Simulation summary

vacuum-separated ZrO<sub>2</sub> (001) slab containing 4 cation planes and constructed from the non-centrosymmetric orthorhombic structure (space group Pca2_1), polar axis c, with 2 H2O taken up on each face per 27 Å² cell, faces named by its polarization as cut
functional: HSE06 on r2SCAN+rVV10 geometries
remark: not checked against measurements; the film left that phase as it relaxed, and what it became depends on the search; sensitive to the arrangement of H
vacuum level at the polarization's positive face minus that at its negative face: -0.02 eV

adsorbed CH<sub>2</sub>CCHC on Sc–Si-terminated ScSi(010) (lattice constants ordered c < a < b)
functional: rev-vdW-DF2
remark: this method missed its lab check
formation energy (against CH4(g) and H2(g)): 4.85 eV

Al-doped InGaZnO<sub>4</sub> (R3m, 6.25% of In sites, 7.7×10²⁰ cm⁻³), crystal with Ga and Zn in separate layers, periodic array of neutral dopants, at the undoped r2SCAN lattice, no spin-orbit coupling
functional: LAK on r2SCAN geometries
remark: not checked against measurements
shift of the valence band edge on doping (aligned at the host's cores): 0.005 eV
spectral weight kept by the valence band edge: 98 %
share of the valence band edge on Al: 0.0 %
shift of the conduction band edge on doping (aligned at the host's cores): 0.006 eV
spectral weight kept by the conduction band edge: 100 %
share of the conduction band edge on Al: 0.6 %

strontium-doped ZrO<sub>2</sub> in the polar Pca2_1 phase, Sr on 3.12% of cation sites with compensating V_O on 1.56% of O sites, (001) film at +2% biaxial strain, one quasi-random Zr31SrO63 cell, uniform polarization reversal with oxygen crossing the cation planes, through Pbcm
functional: HSE06 on r2SCAN+rVV10 geometries
remark: not checked against measurements
switching barrier: 174.5 meV per formula unit

individual Zr atom on a free-standing 1H-MoS<sub>2</sub> monolayer in which O occupies one S site of the upper S plane, where it lands from below
functional: r2SCAN+rVV10
remark: this method missed its lab check
height above the sheet's mid-plane: -3.11 Å

TiB<sub>2</sub> (space group P6/mmm, #191), Ru substituting for B, rich limits set by the pure elements or spontaneous vacancies, ignoring other compounds
functional: DFT (r2SCAN)
remark: not checked against measurements; may not be converged with the cell's size
solution energy (Ti-rich, Ru from bulk Ru): 5.68 eV
solution energy (B-rich, Ru from bulk Ru): 7.36 eV

gas-phase reaction CoHI → Co + HI
functional: transition-state theory on r2SCAN-D4//ωB97M-V
remark: not checked against measurements; the saddle lies below the separated products; spin-orbit coupling is treated only roughly
log10 of the high-pressure rate constant in s⁻¹ (200 °C): -10.6
log10 of the high-pressure rate constant in s⁻¹ (300 °C): -6.2
log10 of the high-pressure rate constant in s⁻¹ (400 °C): -3.1

Cd + Ta system (two neutral atoms in free space), lowest electronic state found, classical scattering by the repulsive part of the potential, Ta striking Cd at rest, by laboratory energy
functional: scalar-relativistic r2SCAN
remark: not checked against measurements
nuclear stopping cross section (at 261 eV): 653 eV Å²
nuclear stopping cross section (at 783 eV): 1270 eV Å²
nuclear stopping cross section (at 2610 eV): 2470 eV Å²
nuclear stopping cross section (at 7829 eV): 4190 eV Å²

gas-phase reaction V(NMe2)4 → V(NMe2)3 + NMe2
functional: r2SCAN-D4//PBE0-D3(BJ)
remark: not checked against measurements
bond dissociation enthalpy at 298 K: 295.8 kJ/mol

(100) HfF<sub>4</sub>, reaction Hf* + F* + HCl(g) → HfCl* + HF(g) at a top Hf atom (originally bonded to 6 F), 1.52 nm² cell
functional: ωB97M-V//r2SCAN+rVV10
remark: not checked against measurements
reaction energy of the ligand's uptake: 0.22 eV

F at the Σ13(431)[-111] symmetric tilt GB in bcc Mo, 0.99 solute atoms per nm²
functional: RPBE
remark: the same calculation in r2SCAN missed its lab check
segregation energy from its most stable site in bulk Mo (negative if bound) (most stable site): -2.11 eV

reduced-density amorphous InGaZnO<sub>4</sub> (ρ = 4.75 g cm⁻³), Ga atom (bonded to 4 O; to 5 O without the defect; 3.73 Å from the defect) at interstitial H (charge +1; as a hydroxyl; nearest metals Ga at 2.5 Å, In at 2.8 Å, In at 2.9 Å, In at 3.0 Å and In at 3.0 Å)
functional: LAK on r2SCAN geometries
remark: such values missed their lab check; a learned potential made the glass; includes a lasting rearrangement of the glass
quadrupole coupling C_Q of ⁷¹Ga: -14.2 MHz

the gas-phase dissociation HSCH2CH2SH → CH2CH2SH + SH, parent molecule: 1,2-ethanedithiol
functional: r2SCAN-D4//ωB97X-D3(BJ)
remark: not checked against measurements
bond dissociation energy at 0 K: 2.88 eV

Ir (space group Fm-3m), free-standing 0.81 nm diameter [111] nanowire, 24 atoms per repeat
functional: DFT (r2SCAN)
remark: magnetic here, unlike the bulk, perhaps spuriously; functionals differ widely on its moments; another spin state competes
density of states at the Fermi level: 1.04 states/(eV atom)

SF6 adsorbed on α-quartz SiO2(0001) with 9.7 geminal silanols per nm², coverage 0.70 per nm², intact
functional: r2SCAN+rVV10
deformation energy of the surface: 0.00 eV
deformation energy of the adsorbate: 0.00 eV
interaction energy of the deformed adsorbate and surface: -0.29 eV
nonlocal dispersion term of the adsorption energy: -0.20 eV

B4C (space group Cm), Cl on C's site, on the 2a site with 4 B neighbours at a mean 1.56 Å, with the pure elements as reservoirs
functional: hybrid DFT (HSE06)
remark: not checked against measurements
formation energy with Fermi level in mid gap: 6.84 eV
most stable charge with Fermi level in mid gap: 1 e
formation energy with Fermi level at valence band top (charge +3): 3.17 eV
formation energy with Fermi level at valence band top (charge +2): 3.82 eV
formation energy with Fermi level at valence band top (charge +1): 4.94 eV
formation energy with Fermi level at valence band top (charge 0): 7.11 eV

gas-phase dissociation AlCl2(OMe) → AlCl(OMe) + Cl
functional: CCSD(T)//ωB97X-D3(BJ)
remark: not checked against measurements
bond dissociation energy at 0 K: 5.04 eV

the transition state of the gas-phase oxidative addition RhCl(CO) + N2H4 → Rh(NH2)2Cl(CO), triplet path
functional: ωB97X-D3(BJ)
magnitude of the imaginary frequency: 946 cm-1
total Hirshfeld charge on the first reactant's atoms: -0.13 e
net spin population on the first reactant's atoms: 1.40

the reaction Ru(Cp)* + O* → Ru(cyclo[CCHCHCHCH])* + OH* on Ru(10-15)
functional: optB88-vdW//rev-vdW-DF2
remark: the same calculation in rev-vdW-DF2 missed its lab check; the barrier may be far too high, as the path may not begin at the reactant's lowest pose
activation barrier from the separately adsorbed reactants: 1.59 eV

the gas-phase reaction Zn(NH2)2 → Zn(NH2) + NH2
functional: a collision-limit estimate on ωB97M-V//PBE0-D3(BJ)
remark: not checked against measurements
log10 of an upper bound on the high-pressure rate constant in s⁻¹ (200 °C): -21.5
log10 of an upper bound on the high-pressure rate constant in s⁻¹ (300 °C): -14.7
log10 of an upper bound on the high-pressure rate constant in s⁻¹ (400 °C): -9.9

gaseous HI, name: hydrogen iodide
functional: B2GP-PLYP-D3(BJ)//ωB97X-D3(BJ)
remark: not checked against measurements
adiabatic ionization energy: 10.18 eV
adiabatic electron affinity (the anion is in loosely held pieces): 0.18 eV

interstitial H near the interface of amorphous HfO2 on monolayer WSe2, 0.4 Å into the monolayer WSe2 from interface 1, bonded to 1 O at charge +1, bonded to 1 Hf at charge -1
functional: TASK
remark: one site in one model; its depth differs with its charge; the same calculation in HSE06 missed its lab check
transition level above valence band of monolayer WSe2 (+1/-1): 1.15 eV

Nb on Hf's site beside a vacancy of S in free-standing monolayer 1T-HfS2
functional: hybrid DFT (HSE06)
remark: a further charge may be stable
highest stable charge: 2 e
lowest stable charge: 0.00 e

wurtzite GaN with La on 16.7% of the cation sites, (0001) film at +2% biaxial strain, one quasi-random Ga40La8N48 cell, uniform polarization reversal through the layered hexagonal structure
functional: HSE06 on r2SCAN+rVV10 geometries
remark: not checked against measurements
switching barrier: 393.7 meV per formula unit

HfZrO<sub>4</sub> (space group Pc, #7), Mg–N defect pair (Mg<sub>Hf</sub>–N<sub>O</sub>), polar orthorhombic phase, Hf and Zr in alternate (001) planes, charge -1, on the O site with 2 Hf at 2.04 to 2.14 Å and 1 Zr at 2.17 Å
functional: DFT (r2SCAN)
remark: such values missed their lab check
initial-state O 1s binding-energy shift from the perfect crystal (one atom 3.1 Å from the defect's centre, the higher in value of 2 sorts there): -0.28 eV
initial-state O 1s binding-energy shift from the perfect crystal (one atom 3.4 Å from the defect's centre): -0.25 eV
initial-state O 1s binding-energy shift from the perfect crystal (one atom 3.7 Å from the defect's centre): 0.07 eV
initial-state O 1s binding-energy shift from the perfect crystal (one atom 4.0 Å from the defect's centre): -0.29 eV

bare (111)-oriented rhodium surface, surface Rh atom (bonded to 9 Rh, and to Al of the adsorbate; level with the adsorbate-free surface's top heavy atom) beside reacted AlMe2Cl (split into CH3AlCl (on Rh) and CH3 (on Rh)), coverage 1.01 per nm²
functional: RPBE ΔSCF on r2SCAN+rVV10 geometries
remark: its lab check passed, but had no case like this; other products may be lower
core-level Rh 3d5/2 binding energy (from the Fermi level, calibrated to one measured line): 306.85 eV
core-level Rh 3d5/2 binding-energy shift (relative to the substrate's own line): -0.37 eV

amorphous phase of In-Ga-Zn-O with 5:1:3 cation stoichiometry, Ga atom (bonded to 4 O; 2.76 Å from the defect) at interstitial H (charge +1; as a hydroxyl; nearest metals Zn at 2.4 Å, In at 2.7 Å, Ga at 2.8 Å, In at 2.8 Å and Zn at 3.0 Å)
functional: DFT (r2SCAN)
remark: not checked against measurements; a learned potential made the glass; without the cell's charged background, about 0.2 eV higher per unit of positive charge; with the core hole its sign may differ
initial-state Ga 1s binding-energy shift (relative to its element's mean in the defect-free film): 0.20 eV
initial-state Ga 1s binding-energy shift (relative to the same atom without the defect): -0.11 eV

magnesium-doped ZnO, hexagonal BN-like polymorph with planarity enforced, 16.7% cation-site doping, clamped to the wurtzite phase's (0001) plane at 0% biaxial strain, one quasi-random Zn40Mg8O48 cell
functional: HSE06 on r2SCAN+rVV10 geometries
remark: not checked against measurements
highest filled level relative to the wurtzite film's (aligned at the anions): 0.14 eV
lowest empty level relative to the wurtzite film's (aligned at the anions): 0.48 eV

diamond cubic Si, Au–C defect pair (Au<sub>Si</sub>–C<sub>i</sub>), charge 0, spin 3/2, about Cs symmetry, nucleus: C with 3 Si at 1.81 to 1.83 Å, part of the defect and with the most spin
functional: r2SCAN on HSE06 geometries
remark: a state with opposed spins is lower; the ground state is unsure; in a test radical the isotropic part was over 25% off the all-electron value
isotropic ¹³C hyperfine coupling a: 34.8 MHz
axial ¹³C hyperfine coupling b (A∥ = a + 2b): 16.6 MHz

amorphous Ta<sub>2</sub>O<sub>5</sub> with 4.7 OH per 100 Å² of surface, MoO2Cl2 adsorbed on a full inhibitor layer of trimethoxy(propyl)silane (bound by Si(nPr)(OMe)3 + H* → SiC5H13O2* + CH4O; 1.6 per nm²), 1.27 nm² cell, gas at 10 Pa
functional: transition-state theory on HSE06-D3(BJ)//r2SCAN+rVV10
remark: not checked against measurements; one patch of a glass that a learned potential made; the slab has a lower form; with estimated vibrations
log10 of the equilibrium fractional coverage by the intact molecule, ignoring reactions (400 °C): -5.9

gas-phase reaction Hf(MeCp)2(CH3)2 + Si(OH)2(OSiH3)2 → Hf(OSi(OH)(OSiH3)2)(MeCp)(CH3)2 + MeCpH, second reactant: a molecular model of a geminal silanol; surface modeled: silica; MeCpH: 1-methylcyclopentadiene
functional: PBE0-D3(BJ)//ωB97X-D3(BJ)
remark: not checked against measurements; part of the path wasn't followed, so the barrier may be higher
activation enthalpy at 298 K (from separated reactants, singlet path): 40.3 kJ/mol

gas-phase dissociation MoCp(CO)2(NO) → MoCp(CO)(NO) + CO
functional: ωB97M-V//ωB97X-D3(BJ)
remark: not checked against measurements
bond dissociation energy at 0 K: 2.04 eV